First-principles data

rev-vdW-DF2 predicts that the band of the umbrella of CH3 bonded to C (mixed with the wag of CH2 bonded to C and N; one mode per cell) at the reacting site after the step Si-H* + Hf(NEtMe)4 → Si-NEtMe* + HfH(NEtMe)3 on H-terminated Si(100)-(2×1) (one H per dimer atom) (1.2 nm² cell) (remark: the product may have lower forms) has a harmonic frequency of 1352 cm-1.

RPBE at r2SCAN's lattice gives carbon incorporated on the silicon sublattice complexed with the lithium interstitial (C$_{\mathrm{Si}}$–Li$_{\mathrm{i}}$) in quartz (SiO$_2$) [P3$_2$21] (charge +1, C2 symmetry, local vibrational mode: the 3rd highest of 3, in a phonon gap) (remark: its lab check passed, but had no case like this) a harmonic vibrational frequency of 906 cm-1.